Calculated properties

## Al3B4N7 (R3m)
PBEsol results
aggregate shear-wave velocity V_S: 6.920 km/s
Debye temperature from elastic constants: 1151 K

## Co3ScLu2C6 (C2)
MACE-MPA-0 (machine-learned potential) results
aggregate shear-wave velocity V_S: 3.621 km/s
Debye temperature from elastic constants: 536.0 K

## Hf3Ti6CN2 (C2/m)
PBEsol results
aggregate shear-wave velocity V_S: 3.312 km/s
Debye temperature from elastic constants: 447.1 K

## CdNi5 (P4/mmm)
PBEsol results
aggregate shear-wave velocity V_S: 2.605 km/s
Debye temperature from elastic constants: 383.6 K

## MgZnPoTe (Cc)
PBEsol results
aggregate shear-wave velocity V_S: 1.626 km/s
Debye temperature from elastic constants: 171.0 K

## MoHf3 (Immm)
HSE06 results
aggregate shear-wave velocity V_S: 2.281 km/s
Debye temperature from elastic constants: 275.8 K

## MgSnPb2Se4 (Pm)
PBEsol results
aggregate shear-wave velocity V_S: 0.938 km/s
Debye temperature from elastic constants: 101.4 K

## Al5InP4As2 (P3m1)
PBEsol results
aggregate shear-wave velocity V_S: 3.502 km/s
Debye temperature from elastic constants: 414.5 K

## Mn2GeSe4 (I-42m)
PBEsol results
aggregate shear-wave velocity V_S: 1.672 km/s
Debye temperature from elastic constants: 192.9 K

## Cd2Zn3S3Se2 (Imm2)
PBEsol results
aggregate shear-wave velocity V_S: 2.211 km/s
Debye temperature from elastic constants: 261.5 K

## AgRhRu2 (Pmmm)
PBEsol results
aggregate shear-wave velocity V_S: 3.136 km/s
Debye temperature from elastic constants: 429.7 K

## AuGaS2 (Cc)
PBEsol results
aggregate shear-wave velocity V_S: 1.635 km/s
Debye temperature from elastic constants: 196.7 K

## CdIn2GeSb2As2 (Fmm2)
PET-OMat-S+D3(BJ) (machine-learned potential) results
aggregate shear-wave velocity V_S: 1.966 km/s
Debye temperature from elastic constants: 210.6 K

## ThCs2I2Br4 (C2/m)
PBEsol results
aggregate shear-wave velocity V_S: 0.780 km/s
Debye temperature from elastic constants: 76.07 K

## ordered ZrAl0.5In0.5 (Pmmm)
HISS results
aggregate shear-wave velocity V_S: 3.154 km/s
Debye temperature from elastic constants: 381.1 K

## GaAlMn2LaB (P4mm)
PBEsol results
aggregate shear-wave velocity V_S: 3.747 km/s
Debye temperature from elastic constants: 496.6 K

## ScY2N2 (Cm)
PET-OMat-S (machine-learned potential) results
aggregate shear-wave velocity V_S: 3.218 km/s
Debye temperature from elastic constants: 414.7 K

## ZnTiLaGe2 (I-4m2)
PBEsol results
aggregate shear-wave velocity V_S: 2.769 km/s
Debye temperature from elastic constants: 340.1 K

## MnFe2Co3 (P4/mmm)
PBEsol results
aggregate shear-wave velocity V_S: 3.707 km/s
Debye temperature from elastic constants: 550.1 K

## Nb2AlLuO8 (Cm)
PBEsol results
aggregate shear-wave velocity V_S: 3.000 km/s
Debye temperature from elastic constants: 425.0 K

## Ba3SrZn2P2Sb2 (Pm)
HSE06 results
aggregate shear-wave velocity V_S: 1.890 km/s
Debye temperature from elastic constants: 194.7 K

## Ti6SeO5 (P-62m)
PBEsol results
aggregate shear-wave velocity V_S: 4.778 km/s
Debye temperature from elastic constants: 717.5 K

## Cd3HgMg2S3Te3 (P31m)
LDA results
aggregate shear-wave velocity V_S: 1.674 km/s
Debye temperature from elastic constants: 185.5 K

## Li2CdSiS3Te (Cm)
PBEsol results
aggregate shear-wave velocity V_S: 2.167 km/s
Debye temperature from elastic constants: 257.2 K

## YSbO4 (Cmmm)
LDA results
aggregate shear-wave velocity V_S: 3.682 km/s
Debye temperature from elastic constants: 524.1 K

## ordered Cs0.5Rb0.5PbCl3 (Pmn2_1)
PBEsol results
aggregate shear-wave velocity V_S: 1.335 km/s
Debye temperature from elastic constants: 140.6 K

## Sc4S3O4 (Amm2)
PBEsol results
aggregate shear-wave velocity V_S: 3.640 km/s
Debye temperature from elastic constants: 505.8 K

## RbTlS5 (Cm)
PBEsol results
aggregate shear-wave velocity V_S: 1.363 km/s
Debye temperature from elastic constants: 149.8 K

## Rb4H4TeS3 (Cm)
PBEsol results
aggregate shear-wave velocity V_S: 1.629 km/s
Debye temperature from elastic constants: 185.8 K

## Cu2Au2Ag (C2/c)
PET-OMat-S (machine-learned potential) results
aggregate shear-wave velocity V_S: 1.051 km/s
Debye temperature from elastic constants: 142.7 K

## Be3Sr3SbAs2H3 (R3)
PET-OMAD-S (machine-learned potential) results
aggregate shear-wave velocity V_S: 3.024 km/s
Debye temperature from elastic constants: 388.9 K

## NbRu2 (Immm)
PBEsol results
aggregate shear-wave velocity V_S: 2.826 km/s
Debye temperature from elastic constants: 385.4 K